Computed values

MnFeSb (P4/nmm, #129), on the lattice of MnFeAs by GGA-PBE -> density of states within about 0.4 eV of the Fermi energy 0.936 states/eV per atom, largest atomic spin magnetic moment 2.452 μ_B
ordered PtSSe$_{0.5}$Te$_{0.5}$ (P3m1, #156) by optB86b-vdW -> density of states within about 0.4 eV of the Fermi energy 0.562 states/eV per atom
AlB$_5$Sb$_6$ (P$\bar{6}$2m, #189) by PBE+D3(BJ) -> density of states within about 0.4 eV of the Fermi energy 0.135 states/eV per atom
In$_2$NAs (P3m1, #156) by GGA-PBE -> density of states within about 0.4 eV of the Fermi energy 0.154 states/eV per atom
Pb$_3$P$_2$As$_4$Br$_4$ (P3m1, #156), on the lattice of Pb3P2As4I4 by rev-vdW-DF2 (remark: doubtful) -> density of states within about 0.4 eV of the Fermi energy 0.481 states/eV per atom
W3MoS4Te4 (Pm) by GGA-PBEsol -> density of states within about 0.4 eV of the Fermi energy 0.321 states/eV per atom
Ti4RuNi3Si4 (Pm) by r²SCAN -> density of states within about 0.4 eV of the Fermi energy 0.647 states/eV per atom
Ru$_2$Si (Pnma, #62), +1% biaxial strain in the (100) plane by GGA-PBEsol -> density of states within about 0.4 eV of the Fermi energy 0.794 states/eV per atom, strain energy 4.075 meV per atom, average in-plane stress (tensile positive) 4.962 GPa
Si$_5$C$_7$ (Amm2, #38), at 0.5 GPa by DFT-LDA (remark: doubtful) -> density of states within about 0.4 eV of the Fermi energy 0.175 states/eV per atom
HfFe$_6$Ga$_6$ (Immm, #71), +3% biaxial strain in the (001) plane by DFT-LDA -> density of states within about 0.4 eV of the Fermi energy 0.692 states/eV per atom, spin polarization around the Fermi energy -27.37 %, largest atomic spin magnetic moment 1.761 μ_B, strain energy 22.93 meV per atom, average in-plane stress (tensile positive) 9.304 GPa
PdPt$_2$Te$_3$ (Cmc2$_1$, #36) by r²SCAN -> density of states within about 0.4 eV of the Fermi energy 0.522 states/eV per atom
TaNbO4 (Pmmm), +1% uniaxial strain along [010], other dimensions held by rev-vdW-DF2 -> density of states within about 0.4 eV of the Fermi energy 0.414 states/eV per atom